Calculated properties

## NTa2 (P-3m1), self-supporting film (orientation (10-10), thickness 0.44 nm), 5 atomic planes, both surfaces truncated at the Ta plane 0.89 Å above the next Ta plane, current in the [1-210] direction at 300 K
PBEsol + non-self-consistent spin-orbit coupling on rescaled r2SCAN geometries results
remark: not checked against measurements
Sharvin conductance per width GSh/W at a Fermi-level offset of -0.2 eV: 8.88 G₀/nm
Sharvin conductance per width GSh/W at a Fermi-level offset of -0.1 eV: 8.38 G₀/nm
Sharvin conductance per width GSh/W at a Fermi-level offset of +0.1 eV: 5.32 G₀/nm
Sharvin conductance per width GSh/W at a Fermi-level offset of +0.2 eV: 4.99 G₀/nm

## MoP (P-6m2), self-supporting film (orientation (11-20), thickness 0.65 nm), thickness: 4 atomic layers, top-side adsorbate: ordered H at 5.6 atoms/nm², temperature: 300 K, transport direction: [1-100]
r²SCAN results
remark: not checked against measurements; magnetic here, unlike the bulk, perhaps spuriously; functionals differ widely on its moments
Sharvin conductance per width GSh/W at a Fermi-level offset of -0.2 eV: 2.27 G₀/nm
Sharvin conductance per width GSh/W at a Fermi-level offset of -0.1 eV: 2.72 G₀/nm
Sharvin conductance per width GSh/W at a Fermi-level offset of +0.1 eV: 2.41 G₀/nm
Sharvin conductance per width GSh/W at a Fermi-level offset of +0.2 eV: 3.17 G₀/nm

## ZrN (Fm-3m), free-standing 2.29 nm thick (100) film, 10 atomic layers, 300 K, current along [011]
PBEsol on rescaled r2SCAN geometries results
remark: not checked against measurements
Sharvin conductance per width GSh/W at a Fermi-level offset of -0.2 eV: 28.8 G₀/nm
Sharvin conductance per width GSh/W at a Fermi-level offset of -0.1 eV: 29.9 G₀/nm
Sharvin conductance per width GSh/W at a Fermi-level offset of +0.1 eV: 31.8 G₀/nm
Sharvin conductance per width GSh/W at a Fermi-level offset of +0.2 eV: 32.2 G₀/nm

## Ni (Fm-3m), self-supporting film (orientation (100), thickness 0.69 nm), 4-layer slab at 300 K, current in the [001] direction
r2SCAN on rescaled PBEsol geometries results
remark: not checked against measurements
Sharvin conductance per width GSh/W at a Fermi-level offset of -0.2 eV: 14.4 G₀/nm
Sharvin conductance per width GSh/W at a Fermi-level offset of -0.1 eV: 14.3 G₀/nm
Sharvin conductance per width GSh/W at a Fermi-level offset of +0.1 eV: 13.7 G₀/nm
Sharvin conductance per width GSh/W at a Fermi-level offset of +0.2 eV: 13.1 G₀/nm